W2MoS4Te2, neutral Mo-on-Te antisite (next to 1 Mo and 2 W) in a sheet, 27-atom cell by r2SCAN (remark: doubtful) => EA 3.53 eV
(110) K3NbSe2Te2 surface in #42, 8.1-Å-thick slab by r2SCAN => EA 3.58 eV
(10-10) RbAgF2 surface in #166, 7.1-Å-thick slab by LDA => EA 3.49 eV
(100) TeSe5 surface in #5, 21.1-Å-thick slab by LDA => EA 5.21 eV
Ga3N2P in Imm2, (100) surface, 10.2 Å film by r2SCAN => EA 3.81 eV
ZrPt4S5Se5 in #8, nanosheet, 1 ML by HSE06+D3(BJ) (remark: doubtful) => EA 4.59 eV
(010) Ti2N2S surface in #36, 11.8-Å-thick slab by optB88-vdW => EA 4.59 eV
Ga3P2As in Cc, (010) surface, 17.5 Å film by HISS => EA 3.95 eV